Computed values

the gas-phase dissociative ionization e⁻ + BFBr2 → BBr2 + F⁺ + 2 e⁻ by PBE0-D3(BJ)//ωB97X-D3(BJ) (remark: not checked against measurements) → minimum energy thermochemically required for the reaction at 0 K 24.27 eV
gas-phase dissociative ionization e⁻ + ZrCpF → ZrF + Cp⁺ + 2 e⁻ by ωB97M-V//ωB97X-D3(BJ) (remark: not checked against measurements; a ground state's spin is unsure) → minimum energy thermochemically required for the reaction at 0 K 12.87 eV
gas-phase dissociative electron attachment e⁻ + InMe2(Me-amd) → InMe(Me-amd) + CH3⁻, Me-amd: N,N'-dimethylacetamidinato by ωB97M-V//ωB97X-D3(BJ) (remark: not checked against measurements) → minimum energy thermochemically required for the reaction at 0 K 2.77 eV
electron-induced dipolar dissociation of gaseous TaCl3(NH2) into TaCl3⁺ and NH2⁻ by B2GP-PLYP-D3(BJ)//ωB97X-D3(BJ) (remark: not checked against measurements) → minimum energy thermochemically required for the reaction at 0 K 10.96 eV
gas-phase dissociative ionization e⁻ + AlH2Me → AlHMe + H⁺ + 2 e⁻ by r²SCAN-D4//ωB97X-D3(BJ) (remark: not checked against measurements) → minimum energy thermochemically required for the reaction at 0 K 17.04 eV
gas-phase dissociative electron attachment e⁻ + InF3(SMe2) → InF2(SMe2)⁻ + F by PBE0-D3(BJ)//ωB97X-D3(BJ) (remark: not checked against measurements) → minimum energy thermochemically required for the reaction at 0 K 2.04 eV
the gas-phase dissociative electron attachment e⁻ + SnCl3(NC4H8) → SnCl3⁻ + NC4H8, ligand: pyrrolidino by B2GP-PLYP-D3(BJ)//ωB97X-D3(BJ) (remark: not checked against measurements) → minimum energy thermochemically required for the reaction at 0 K -1.58 eV
gas-phase dissociative ionization e⁻ + GaH2(NMe2) → GaH(NMe2)⁺ + H + 2 e⁻ by PBE0-D3(BJ)//ωB97X-D3(BJ) (remark: not checked against measurements) → minimum energy thermochemically required for the reaction at 0 K 9.92 eV
gas-phase dissociative electron attachment e⁻ + SiPhCl3 → SiCl3⁻ + Ph by r²SCAN-D4//ωB97X-D3(BJ) (remark: not checked against measurements) → minimum energy thermochemically required for the reaction at 0 K 1.32 eV
gas-phase dissociative electron attachment e⁻ + GaMe2(iBu) → GaMe2 + iBu⁻ by B2GP-PLYP-D3(BJ)//ωB97X-D3(BJ) (remark: not checked against measurements) → minimum energy thermochemically required for the reaction at 0 K 3.10 eV
gas-phase dissociative attachment (e + Si(CF3)F2 → CF3 + SiF2⁻) by B2GP-PLYP-D3(BJ)//ωB97X-D3(BJ) (remark: not checked against measurements) → minimum energy thermochemically required for the reaction at 0 K 1.13 eV
gas-phase dissociative ionization e⁻ + GeHMe → GeMe⁺ + H + 2 e⁻ by CCSD(T)//ωB97X-D3(BJ) (remark: not checked against measurements) → minimum energy thermochemically required for the reaction at 0 K 9.92 eV
the gas-phase dissociative ionization e⁻ + Co(CO)(NO)(CNMe) → Co(NO)(CNMe) + CO⁺ + 2 e⁻, CNMe: methyl isocyanide by PBE0-D3(BJ)//ωB97X-D3(BJ) (remark: not checked against measurements) → minimum energy thermochemically required for the reaction at 0 K 15.45 eV
the gas-phase dissociative electron attachment e⁻ + GeBrI2 → GeBrI + I⁻ by PBE0-D3(BJ)//ωB97X-D3(BJ) (remark: not checked against measurements) → minimum energy thermochemically required for the reaction at 0 K -1.83 eV
gas-phase dissociative ionization e⁻ + InCl2(StBu) → InCl(StBu) + Cl⁺ + 2 e⁻ by PBE0-D3(BJ)//ωB97X-D3(BJ) (remark: not checked against measurements) → minimum energy thermochemically required for the reaction at 0 K 16.72 eV
gas-phase dissociative electron attachment e⁻ + SiH3(OiPr) → SiH2(OiPr) + H⁻ by r²SCAN-D4//ωB97X-D3(BJ) (remark: not checked against measurements) → minimum energy thermochemically required for the reaction at 0 K 3.02 eV